At the PET-OMat-S (machine-learned potential) level, Al<sub>4</sub>S<sub>3</sub>Se in Pm, #6 shows a volume per atom of 24.5 Å³/atom.